Simulation summary

According to r2SCAN meta-GGA, an O atom (bonded to 3 In and 1 Zn; 3.05 Å from the defect) at interstitial H (charge -1; as a hydroxyl; nearest metals Zn at 2.4 Å, Zn at 2.5 Å, In at 2.7 Å, In at 3.0 Å and Zn at 3.1 Å) in amorphous oxide with a metal composition of In:Ga:Zn = 5:1:3 (remark: such values missed their lab check; a learned potential made the glass; it may ionize in a larger cell; metals trap two of the electrons, and in HSE06 such forms are almost never as stable as charge +1; the sign means little, as η is near 1) has a NQCC C_Q for ¹⁷O of 2.00 MHz and an electric-field-gradient (EFG) asymmetry η of 0.95.

At the HSE06 on r²SCAN geometries level, an O atom (bonded to 3 Ga; 3.12 Å from the defect) at interstitial H (charge +1; as a hydroxyl; nearest metals Ga at 2.4 Å, In at 2.6 Å, In at 2.6 Å, In at 2.7 Å and In at 2.9 Å) in amorphous indium gallium oxide with an atomic In:Ga ratio of 1:1 (remark: such values missed their lab check; a learned potential made the glass) shows a NQCC C_Q for ¹⁷O of 5.27 MHz.

According to harmonic transition-state theory on r²SCAN+rVV10//rev-vdW-DF2, the reaction Al(N(CH3)2)(CH3)2* → Al(N(CH3)2)(CH3)* + CH3* on Al-terminated D023-ZrAl3(110) (remark: the same calculation in rev-vdW-DF2 missed its lab check on barriers; no saddle, as the path falls straight to the products) has a log10 k_fwd (s⁻¹) at 200 °C of 13.0, a log10 k_fwd (s⁻¹) at 300 °C of 12.9, a log10 k_fwd (s⁻¹) at 400 °C of 12.9, a log10 of the reverse rate constant in s⁻¹ at 300 °C, per site at unit coverages of 11.2 and a log10 of the fraction of gas-phase collisions with the surface that lead to reaction at 300 °C of 0.0.

According to RPBE//rev-vdW-DF2, the reaction cyclo[C(CC)CCHCHCH]* → CCHCHCHCCC* on Al/Ru-terminated RuAl(110) (remark: not checked against measurements) has a reaction energy relative to isolated adsorbed species, without coadsorbate interactions of -0.07 eV.

At the RPBE level, isolated Sb(ads) at step B (triangular microfacet) of Pt(111) (remark: not checked against measurements; the program warned about an electronic state) shows an adatom binding energy at the foot of the step, relative to the free atom (negative if bound) of -4.419 eV.

At the r²SCAN with a full core hole level, an O atom (neighbours Ga at 1.92 Å (which has 5 O), Ga at 1.94 Å (5 O), Zn at 2.03 Å (4 O), In at 2.43 Å (6 O)) in amorphous In-Ga-Zn oxide (In:Ga:Zn = 2:3:1) (defect-free, quenched sample 1, 1 eV broadening, energy scale calibrated to ZnO's measured peak) (remark: not checked against measurements; a learned potential made the glass) shows an O K-edge absorption cross section at the 1st of 4 peaks of 1.21 Mb, an O K-edge XAS intensity at the top of peak 2 of 4 (as a cross section) of 0.60 Mb, an O K-edge NEXAFS cross section at the 3rd of 4 maxima of 0.64 Mb and an O K-edge XAS intensity at the top of peak 4 of 4 (as a cross section) of 0.50 Mb.

According to r²SCAN+rVV10, cubic zinc-blende BeO with 25% of the cations substituted by Zn (zero stress, one Be₃₆Zn₁₂O₄₈ special quasirandom structure (SQS)) has a V/N_cation of 15.78 Å3.

At the vdW-DF2 level, WOCl4 adsorbed on bare CoSi2(111), ending in a Si-Co-Si trilayer (coverage 0.91 per nm², intact) (remark: not checked against measurements; partly dissociated, with a bond stretched by over 18%; at best metastable, as a reacted form is lower in r2SCAN+rVV10) shows an adsorption energy E_ads (negative = exothermic) of -0.85 eV.

According to harmonic transition-state theory on RPBE//rev-vdW-DF2, the reaction Ru(Me-amd)2(CO)2* → Ru(Me-amd)2(CO)* + CO* on Ru(0001) precovered with 4.4 C2H5 per nm² (1.59 nm² cell, Me-amd: N,N'-dimethylacetamidinate) (remark: the layer rearranges into a higher form than its reference, and a lower one may exist; the barrier may be too high, as the path starts above the reactants' lowest state; the search may have missed a lower arrangement of the layer; may be too fast, as any rise to the separated fragments isn't counted; the reactant is unbound in this method, so this means little) has a log10 k_fwd (s⁻¹) at 200 °C of 8.1, a log10 k_fwd (s⁻¹) at 300 °C of 8.9 and a log10 k_fwd (s⁻¹) at 400 °C of 9.5.

At the DD-r²SCAN level, La_{Zr} in ordered Hf₀.₅Zr₀.₅O₂ (Pc) (total magnetization (μB): 2 for q = +1, 1 for q = 0) (remark: the same atoms are lower as another defect; from an extrapolated curve; such values missed their lab check) shows a relaxation energy in charge state +1, from the equilibrium geometry of charge state 0 of 1.14 eV and a Huang–Rhys factor for lattice relaxation after the charge-state change 0 → +1, evaluated in charge state +1 of 32.

At the HSE06 on r²SCAN geometries level, an O atom (bonded to 2 In and 1 Ga; 2.74 Å from the defect) at an O vacancy with one H 2.1 Å away (charge -1; as H on metal; the missing O was bonded to 3 In and 1 Zn; the metals nearest to the vacant site are In at 1.6 Å, In at 1.8 Å, Zn at 2.4 Å, In at 2.8 Å and In at 3.5 Å) in amorphous oxide with a metal composition of In:Ga:Zn = 10:1:1 (remark: such values missed their lab check; a learned potential made the glass; it may ionize in a larger cell; metals trap two of the electrons, and in HSE06 such forms are almost never as stable as charge +1) shows a NQCC C_Q for ¹⁷O of 3.85 MHz.

At the r²SCAN with half a core hole level, an O atom (neighbours Zn at 2.01 Å (which has 4 O), Ga at 2.02 Å (3 O), In at 2.21 Å (5 O), In at 2.21 Å (4 O); 2.51 Å from the defect) at an O vacancy (charge 0; the missing O was bonded to 2 In and 1 Ga; nearest metals Ga at 1.4 Å, In at 1.7 Å, In at 2.3 Å, Ga at 3.3 Å and Zn at 3.8 Å) in low-density amorphous InGaZnO₄ (4.75 g/cm³) (broadening = 1 eV, energy calibrated to expt. ZnO peak) (remark: such values missed their lab check; a learned potential made the glass) shows an oxygen K-edge photoabsorption onset (defined by σ reaching 0.25 Mb) of 530.99 eV, a center of mass of the O K-edge XAS spectrum between 528 and 548 eV of 538.36 eV, a photon energy of the 1st of 2 absorption maxima at the oxygen K edge of 536.8 eV and an energy position of oxygen K-edge XANES peak 2 of 2 of 543.5 eV.

At the harmonic transition-state theory on rev-vdW-DF2 level, SiH₃Cl* dissociation into SiH₃* and Cl* on the Si-terminated (112) surface of tetragonal WSi₂ with 12.9 preadsorbed O atoms per nm² (surface cell area 1.24 nm²) (remark: this method missed its lab check on clean surfaces' barriers; the surface itself rearranges; it may split as it lands; may include a further rebuilding of the surface) shows a log10 k_fwd (s⁻¹) at 200 °C of -5.3, a log10 k_fwd (s⁻¹) at 300 °C of -2.3 and a log10 k_fwd (s⁻¹) at 400 °C of -0.2.

At the HSE06 on r²SCAN geometries level, In₂O₃ (Ia-3) doped with selenium to 9.5×10²⁰ cm⁻³ (3.12% of the indium sites) (ordered neutral dopants, site CN = 6 (O neighbors), undoped-host lattice (r2SCAN), site sym. 1, w/o SOC) (remark: not checked against measurements; another form is close in energy, and other methods may prefer it) shows a Fermi level relative to the conduction band minimum of 1.079 eV.

At the r²SCAN+rVV10 level, the band of the wag of CH2 bonded to C and N (mixed with the umbrella of CH3 bonded to C; 4 modes per cell) at the reacting site after the step O-H* + Hf(NEt2)4 → O-Hf(NEt2)3* + HNEt2 on Q³ α-cristobalite SiO₂(101) surface (4.9 SiOH nm⁻²) (cell area 1.6 nm²) (remark: the product may have lower forms) shows a contribution of the assigned motion to the band of 55 %.

At the HSE06 hybrid DFT level, the V_{C}–N_{C} pair in 4H-SiC (on a hexagonal C lattice site and a quasi-cubic C lattice site, respectively, total spin moment 1 μB in the +2 charge state and 0 μB in the +1 charge state) (remark: the pair isn't bound at some charges) shows a mass-weighted atomic displacement between the relaxed +2 and +1 charge states of 3.15 amu^½ Å and a maximum atomic displacement between charge states +2 and +1 of 0.29 Å.

At the r2SCAN meta-GGA level, an O atom (bonded to 3 In and 1 Zn; 3.23 Å from the defect) at an O vacancy (charge 0; the missing O was bonded to 3 In; nearest metals In at 1.7 Å, In at 2.0 Å, In at 2.3 Å, Ga at 3.0 Å and Ga at 3.5 Å) in amorphous In-Ga-Zn oxide (In:Ga:Zn = 3:2:1) (remark: such values missed their lab check; a learned potential made the glass) shows a NQCC C_Q for ¹⁷O of 1.42 MHz and an electric-field-gradient (EFG) asymmetry η of 0.87.

At the LAK with a full core hole on r²SCAN geometries level, an O atom (neighbours Zn at 2.02 Å (which has 4 O), In at 2.10 Å (5 O), In at 2.14 Å (4 O), In at 2.19 Å (6 O)) in amorphous In-Zn oxide (In:Zn = 2:1) (defect-free, quenched sample 6, 1 eV broadening, energy scale calibrated to ZnO's measured peak) (remark: such values missed their lab check; a learned potential made the glass) shows an oxygen K-edge photoabsorption onset (defined by σ reaching 0.25 Mb) of 532.02 eV, a center of mass of the O K-edge XAS spectrum between 528 and 548 eV of 538.14 eV, a photon energy of the 1st of 2 absorption maxima at the oxygen K edge of 533.8 eV and an energy position of oxygen K-edge XANES peak 2 of 2 of 536.7 eV.

According to r2SCAN meta-GGA, an O atom (bonded to 1 In, 1 Ga and 1 Zn; 3.43 Å from the defect) at interstitial H (charge +1; as a hydroxyl; nearest metals In at 2.5 Å, In at 2.7 Å, In at 2.8 Å, Zn at 2.9 Å and Zn at 3.1 Å) in amorphous oxide with a metal composition of In:Ga:Zn = 2:1:3 (remark: not checked against measurements; a learned potential made the glass; without the cell's charged background, about 0.2 eV higher per unit of positive charge; with the core hole its sign may differ) has an initial-state contribution to the O 1s binding energy shift from the average over O atoms in the defect-free film of 0.03 eV and an initial-state contribution to the O 1s binding energy shift, referenced to the same atom with no defect present of 0.02 eV.

At the transition-state theory on rev-vdW-DF2 with r²SCAN+rVV10's prefactor level, an isolated Pt atom adsorbed on the basal plane of single-layer 1T-ZrS₂ (remark: the same calculation in r2SCAN+rVV10 missed its lab check on barriers) shows a per-path rate constant for hopping in the lowest-barrier direction at 25 °C of 68 s⁻¹, a per-path rate constant for hopping in the lowest-barrier direction at 100 °C of 8900 s⁻¹, a per-path rate constant for hopping in the lowest-barrier direction at 250 °C of 2.3e+06 s⁻¹ and a per-path rate constant for hopping in the lowest-barrier direction at 400 °C of 5e+07 s⁻¹.

According to HSE06 hybrid DFT, near-interfacial O_i defect in an a-HfO₂/a-In₂O₃ stack (site in a-In₂O₃ at 6.9 Å from interface no. 1, bound to 2 O in the +2 state and to 4 In in the -2 state) (remark: one site in one model; a metastable level; the glass itself may hold the carrier; its depth differs with its charge; this method missed its lab check; includes rebonding) has an optical (vertical) transition level ε_opt(-1→-2) with respect to the valence band maximum of amorphous In₂O₃ of 3.00 eV, an energy gained by relaxing the defect in charge state -2 from the geometry of charge state -1 of 1.80 eV, an optical (vertical) transition level ε_opt(-2→-1) with respect to the valence band maximum of amorphous In₂O₃ of 0.22 eV, an energy gained by relaxing the defect in charge state -1 from the geometry of charge state -2 of 0.97 eV and a ΔQ between the relaxed geometries of charge states -1 and -2 of 10.8 amu^½ Å.

According to harmonic transition-state theory on RPBE//rev-vdW-DF2, the reaction Al(dmap)(CH3)2* → Al(CH3)2* + dmap* on Ni(111) (dmap: 1-dimethylamino-2-propoxide) (remark: only an estimate, as no saddle converged; further bonds break past the saddle) has a log10 of the reverse rate constant in s⁻¹ at 300 °C, per site at unit coverages of 2.0 and a log10 of the fraction of gas-phase collisions with the surface that lead to reaction at 300 °C of -24.0.

According to r²SCAN+rVV10//rev-vdW-DF2, gaseous La2(OtBu)2(C5H5)4 in the saturated vapor over solid La2(OtBu)2(C5H5)4 (molecular crystal, space group P21/c, 2 formula units per primitive cell, hypothetical packing copied from the Er analogue) (remark: the same calculation in rev-vdW-DF2 missed its lab check on differences between like compounds; melting and decomposition are ignored; a very soft mode may overstate the entropy and pressure) has a mole fraction at T(P_vap = 1 Torr) of 0.71.

According to RPBE, C on B's site next to a vacancy of B in h-BN (P63/mmc) (at the measured lattice, charge 0, Cs symmetry, local vibrational mode: the only one, mainly a stretch of N-C) (remark: may lie within the host's longitudinal optical band) has a wave number within the harmonic approximation of 1547 cm^-1.